First-principles data

Mn3VRh4 (Im-3m) by r2SCAN => calculated bandgap 0.00 eV
Ca4SeTe3 (Cmmm, #65) by DSH => calculated bandgap 2.62 eV
Sc3InAl2N6 (Amm2, #38), -2.4% uniaxial strain along [010] by HSE06 => calculated bandgap 1.69 eV
C6H11NSe5 (P1, #1), at 8 GPa by TPSSh => calculated bandgap 1.61 eV
C5H10N2O6 (P21, #4), at 4 GPa by HLE17 => calculated bandgap 5.18 eV
Ag5Au2 (C2/m), +2% biaxial strain in the (100) plane by HSE06 => calculated bandgap 0.00 eV
PtCu3Al6 (P3m1, #156), +2.4% biaxial strain in the (0001) plane by BEEF-vdW => calculated bandgap 0.00 eV
In3BN2Sb2 (Pm, #6) by r2SCAN+D3(BJ) => calculated bandgap 0.00 eV
H4CrO2Cl2 (C2/m), spins parallel by HSE06 => calculated bandgap 3.49 eV
zinc-blende CdS (F-43m, #216), +1.5% shear strain between [110] and [001] by DD-RSH-CAM => calculated bandgap 2.57 eV; vs lab value: unstrained CdS (zincblende, F-43m): band gap = 2.4 eV (300 K, direct)
Ge4Se3Te (Pm), +1.6% uniaxial strain along [010] by evGW@r2SCAN => calculated bandgap 1.03 eV
MoPt5Cu4 (P4/mmm), -2% biaxial strain in the (001) plane by PBEsol => calculated bandgap 0.00 eV
Li4MnTe4 (I-42m) by AM05 => calculated bandgap 0.00 eV
Sr3Al3Si2SbO14 (P321) by HSE06 => calculated bandgap 5.99 eV
SrGa4Ge3 (P4/mmm, #123) by r2SCAN => calculated bandgap 0.00 eV
Ca3Ga3Si2SbO14 (P321, #150) by TM => calculated bandgap 3.79 eV